Calculated properties

formula	symmetry	case	theory	remark	result
CrRbSe<sub>2</sub>	R-3m	(11-20)-oriented surface, 3.8 Å thick film	DFT-r2SCAN	-	mean nearest-neighbor separation 2.692 angstrom; film thickness measured between the outermost atomic centers 2.915 angstrom; shortest interatomic contact 2.427 angstrom
chromium mononitride	I4/m	(101)-oriented surface, 8.5 Å thick film	DFT-PBEsol	-	work function φ 4.19 eV
Ag<sub>3</sub>SF<sub>2</sub>	C2/m	P<sub>S</sub>, 1/5 substitution	DFT-r2SCAN	-	DOS within ~0.4 eV of E<sub>F</sub> 0.226 states/eV per atom
TiHf<sub>2</sub>C<sub>3</sub>	P-3m1	-	DFT (LDA)	-	DOS within ~0.4 eV of E<sub>F</sub> 0.167 states/eV per atom
HfCo<sub>2</sub>Si<sub>2</sub>	I4/mmm	Ti<sub>Hf</sub>, 1/5 substitution	DFT-HSE06	-	ΔE<sub>sub</sub> 0.83 eV
Cu<sub>2</sub>SiSe<sub>2</sub>S	Cmc2<sub>1</sub>	-	rVV10+U	doubtful: it includes the strain energy of another functional's geometry	mixing energy relative to Cu<sub>2</sub>SiS<sub>3</sub> and Cu<sub>2</sub>SiSe<sub>3</sub> in the Cmc21 structure 15.65 meV per atom
Cu<sub>7</sub>Nb<sub>6</sub>	R-3m	(10-11)-oriented surface, 12.6 Å thick film	optB88-vdW	doubtful: it includes the strain energy of another functional's geometry	surface energy γ 2.22 J m-2
hexagonal close-packed titanium	-	-	DFT-HSE06	-	DOS within ~0.4 eV of E<sub>F</sub> 0.703 states/eV per atom
Zn<sub>2</sub>PtTi<sub>5</sub>	C2/m	In<sub>Zn</sub>, 1/8 substitution	DFT-PBEsol	-	ΔE<sub>sub</sub> 0.15 eV
Au8CdCu5Zn2	Cm	far pair	rev-vdW-DF2	-	DOS within ~0.4 eV of E<sub>F</sub> 0.291 states/eV per atom
In2AlAs3	Imm2	-	DFT (LDA)	doubtful: it includes the strain energy of another functional's geometry	formation energy from the elements -0.29 eV per atom
Nb<sub>5</sub>Ge<sub>2</sub>Sb	Fmmm	-	rev-vdW-DF2	-	DOS within ~0.4 eV of E<sub>F</sub> 0.590 states/eV per atom
Ga<sub>8</sub>NiLa<sub>2</sub>	Cmmm	Zn<sub>Ga</sub> (site 2 of 3), 1/24 substitution	DFT-PBEsol	-	DOS within ~0.4 eV of E<sub>F</sub> 0.413 states/eV per atom
ZrHfN<sub>2</sub>O	I4mm	-	DFT (LDA)	-	computed direct band gap 1.967 eV
Ag<sub>2</sub>SrTe<sub>2</sub>	P-3m1	(10-11)-oriented surface, 14.2 Å thick film	HISS	-	E<sub>vac</sub> − E<sub>CBM</sub> 2.72 eV
Au<sub>8</sub>Pd<sub>2</sub>Y	C2/m	-	DFT-r2SCAN	-	cell volume per atom 17.8 Å^3/atom
Co<sub>7</sub>B<sub>3</sub>	P6<sub>3</sub>mc	Fe<sub>Co</sub> (site 1 of 3), 1/28 substitution	DFT-PBEsol	-	ΔE<sub>sub</sub> -0.09 eV
InGa7Te2Se6	P1	neutral Se-on-Te antisite (next to 1 Ga and 2 In), 32-atom cell	rVV10	-	computed electronic gap between occupied and empty levels 0.141 eV
InCuY<sub>4</sub>	P2<sub>1</sub>/m	(100)-oriented surface, 10.4 Å thick film	DFT-r2SCAN	-	DOS within ~0.2 eV of E<sub>F</sub> 1.129 states/eV per atom
Hg<sub>2</sub>Cd<sub>5</sub>Te<sub>7</sub>	Cm	Hg<sub>Te</sub><sup>0</sup> (site 6 of 7), 42-atom supercell	DFT-r2SCAN	doubtful	net μ<sub>spin</sub> per cell 0.222 Bohr magnetons; largest local magnetic moment (spin contribution) 0.032 Bohr magnetons
Cu<sub>5</sub>RuTi<sub>6</sub>	P4mm	V<sub>Cu</sub><sup>0</sup> (site 3 of 5), vs. pure elements, 48 atoms/cell	DFT-r2SCAN	-	defect formation enthalpy ΔH<sub>f</sub> 1.38 eV
Mg3ZnIn2	P4/mmm	-	MACE-MPA-0 (machine-learned potential)	-	formation energy from the elements -0.09 eV per atom
Cr<sub>4</sub>InAuS<sub>8</sub>	F-43m	V<sub>Cr</sub><sup>0</sup>, 28-atom supercell	DFT-HSE06	-	computed maximum gap around the Fermi energy 0.482 eV; computed electronic gap between occupied and empty levels 0.482 eV; net μ<sub>spin</sub> per cell 18 Bohr magnetons; largest local magnetic moment (spin contribution) 3.081 Bohr magnetons
BaSrF2	R-3m	(11-20) surface, 6.6 Å film	DFT-PBEsol	-	work function φ 2.12 eV
Al<sub>2</sub>Ag<sub>2</sub>S<sub>3</sub>Te	C2	-	DFT (LDA)	-	cell volume per atom 22.0 Å^3/atom
Ni<sub>2</sub>PtSi<sub>3</sub>	R3m	Si<sub>Pt</sub><sup>0</sup>, vs. pure elements, 24 atoms/cell	LAK	doubtful: it includes the strain energy of another functional's geometry	defect formation enthalpy ΔH<sub>f</sub> 0.72 eV
TaNiAl2	P4/mmm	(110) surface, 6.0 Å film	DFT-r2SCAN	-	mean nearest-neighbor separation 2.529 angstrom; film thickness measured between the outermost atomic centers 4.141 angstrom; shortest interatomic contact 2.394 angstrom
Zn<sub>4</sub>AgLa<sub>2</sub>Ge<sub>3</sub>	C222	Sn<sub>Ge</sub> (4-fold site), 1/9 substitution	HISS	-	DOS within ~0.4 eV of E<sub>F</sub> 0.190 states/eV per atom
Sn<sub>4</sub>MnTe<sub>2</sub>Se<sub>3</sub>	Cm	-	OFR2	-	magnetic moment per atom 0.50 μB/atom
ZrTa3W8	P3m1	-	DFT-PBEsol	-	formation energy from the elements 0.05 eV per atom
Ta3S2	I4/mmm	-	vdW-DF3-opt1	-	DOS within ~0.4 eV of E<sub>F</sub> 0.514 states/eV per atom
Ti2Nb2CN3	P4/mmm	-	DFT (LDA)	-	DOS within ~0.2 eV of E<sub>F</sub> 0.427 states/eV per atom